Calculated properties

- TiMoSi4 (space group P2_1/m): PBEsol V/N 14.0 Å3/atom
- Ti2SiGeN4O2 (space group P1), (001)-plane biaxial strain: -1%: MACE-MPA-0 (machine-learned potential) V/N 15.0 Å3/atom
- AuYH4 (space group Cmmm): optB88-vdW average DOS within approximately ±0.2 eV of the Fermi level 0.079 states/eV per atom
- KTlF4 (space group I4/mcm): SevenNet-0 (machine-learned potential) lowest zone-center optical phonon frequency (negative if imaginary) -45.45 1/cm
- EuCdZnP2 (space group P3m1), (11-20)-plane biaxial strain: -1.5%: PW91 magnetic moment 1.40 μB per atom
- Mo4S5Se3 (space group Pm): PET-MAD-S 1.6+D3(BJ) (machine-learned potential) V/N 18.9 Å3/atom
- ZrGeSi2O8 (space group C2), -3% biaxial strain in the (100) plane: SevenNet-0 (machine-learned potential) strain energy 2.432 meV/atom, direction-averaged in-plane stress σ_ip (positive for tension) -0.790 GPa
- Al2SeS, 2D sheet: r2SCAN+D4 VBM depth below vacuum 6.29 eV
- Mg2Cd3SeTe4 (space group Cm): PBE electron effective mass 0.11 m_e
- B20 RuGe (space group P2_13): PBEsol V/N 14.5 Å3/atom
- NiAu2O4 (space group I4_1/a): PBE V/N 12.3 Å3/atom
- Zn5STe4 (space group R3m): LDA V/N 25.9 Å3/atom
- MgZn2O3 (space group Cm), (001)-plane biaxial strain: +0.75%: LDA unit cell dimension a 11.71 Å, lattice parameter b 3.242 Å, cell parameter along the c axis 7.494 Å, volumetric mass density 4.899 g cm⁻³, mean NN distance 1.948 Å, min. Mg–1NN distance 1.945 Å
- TaW3S8 (space group Cm), (100)-plane biaxial strain: +2%: PBE+D3(BJ) V/N 18.1 Å3/atom
- HfSe2, sheet, -0.8% biaxial strain in its plane: PBEsol (remark: doubtful) computed bandgap energy 0.32 eV
- Mn3FeNi12 (space group P4/mmm), +4.5% biaxial (001) strain at constant perpendicular cell length: LDA magnetic moment 1.14 μB per atom
- Ta3AlC2 MAX phase, (10-10)-plane biaxial strain: +1.5%: optB88-vdW average DOS within approximately ±0.4 eV of the Fermi level 0.208 states/eV per atom
- In2GaAlN4 (space group P3m1), (0001)-plane biaxial strain: +1.6%: PBEsol unit cell dimension a 3.385 Å, cell parameter along the c axis 21.68 Å, volumetric mass density 5.903 g cm⁻³, mean NN distance 1.991 Å, min. Ga–1NN distance 1.928 Å, maximum first-shell Ga–neighbour separation r_max 2.038 Å
- Cd5SSe4 (space group R3m): PBEsol volumetric mass density 5.489 g cm⁻³, mean NN distance 2.602 Å, unit cell dimension a 4.269 Å, cell parameter along the c axis 52.33 Å, mean bond length between the Cd site and its 4 nearest neighbours 2.616 Å
- SrHfBi2Sb4 (space group P4/mmm), (001)-plane biaxial strain: +2%: PBEsol strain perpendicular to the (001) plane -2.739 %
- FeSe, sheet, -0.8% biaxial strain in its plane: WC (remark: doubtful) average DOS within approximately ±0.2 eV of the Fermi level 0.701 states/eV per atom
- W2SbP2 (space group P6_3/mmc): LDA (remark: doubtful: it includes the strain energy of another functional's geometry) ΔH_f 0.10 eV per atom
- rhombohedral LAO (space group R-3c), uniaxially strained by +2.4% along [1-100], zero transverse strain: PBE strain energy 6.599 meV/atom, uniaxial stress (tension positive) 7.757 GPa
- LiBiO3 (space group R-3c), on the lattice of LiNbO3: HSE06@PBE computed bandgap energy 2.27 eV; vs measured: unstrained LiBiO3 (Pccn): optical gap 1.7 eV (diffuse reflectance)